First-principles data

AgMnTiTe4 (Imma) by PBEsol+DMFT => computed band gap 0.00 eV
ZrTiPd2 (P4/mmm) by SevenNet-0 (machine-learned potential) => energy of formation -0.58 eV/atom
Mg3Ga2O6 (R3m) by MACE-MPA-0 (machine-learned potential) => volume 11.5 Å³/atom
UTi2 (Fd-3m) by r²SCAN => energy of formation 0.39 eV/atom
HfMnIr (Imma) by MVS => density of states within about 0.2 eV of the Fermi level 0.764 states/eV per atom, largest spin moment on one atom 3.167 μB
Ti2Ru7 (Fmmm) by PBEsol (remark: without LO-TO splitting) => top optical phonon 369 cm-1
RuIrCuZn (F-43m) by PBEsol => mean Fermi velocity 2.247 10⁵ m/s
Pd2NiSb4 (R-3m) by HSE06 => computed band gap 0.00 eV
CaVNO2 (I4/mcm) by PET-OMat-S (machine-learned potential) => shear modulus (Hill average) 108.8 GPa, Young's modulus (Hill average) 271.1 GPa, elastic constant C11 282.3 GPa, elastic constant C12 89.86 GPa, elastic constant C13 123.3 GPa, elastic constant C33 393.9 GPa
Ag2MnTeO6 (R3) by LDA+U => net moment 0.30 μB/atom
LiIn2AsS2 (I-4m2) by optB88-vdW => energy of formation -0.82 eV/atom
layered lithium nickelate, at a pressure of 2 GPa by r²SCAN => change in volume -1.353 %
CmSe2 (P4/nmm) by HSE06 => computed band gap 0.00 eV
TiPt3 (Pmmn) by PBEsol => density of states within about 0.2 eV of the Fermi level 0.435 states/eV per atom
Si2GeC3 (Cm), +1.6% equibiaxial strain in (100), other strain components zero by r²SCAN => computed smallest direct gap 2.013 eV
NiW8 (I4/mmm) by PBEsol => volume 15.2 Å³/atom
tricarbon dioxide (C3O2) (Cmce) by HSE06+D3(BJ) => computed smallest direct gap 4.835 eV
GeTiO3 (P4mm), at a pressure of 4 GPa by HSEsol => computed smallest direct gap 3.982 eV, hole mass (harmonic mean over directions) 0.568 m_e
strontium dioxide (SrO2) (C2/c), [010]–[001] shear strain: +0.75% by PBEsol (remark: doubtful: the differences between the cells may be largely numerical noise or rounding) => hole mass (harmonic mean over directions) 1.642 m_e
Au2CdTe2 (P21/m) by r²SCAN => energy of formation -0.07 eV/atom
Y2CrTeO8 (Cmmm) by PET-OMat-S (machine-learned potential) => shear modulus (Hill average) 61.31 GPa, Young's modulus (Hill average) 161.6 GPa, Poisson's ratio (Hill average) 0.318, longitudinal speed of sound in a polycrystal 6.688 km/s, transverse speed of sound in a polycrystal 3.454 km/s, elastic Debye temperature 488.7 K
Zr3PtPdNiAl3 (P-62m) by TM (remark: doubtful: it includes the strain energy of another functional's geometry) => energy of formation -0.79 eV/atom
CoPdSi (P63/mmc) by SevenNet-l3i5 (machine-learned potential) => energy of formation -0.44 eV/atom
C7H8Cl2O4 (C2), at 4 GPa by LDA => mean electron mass 4.15 m_e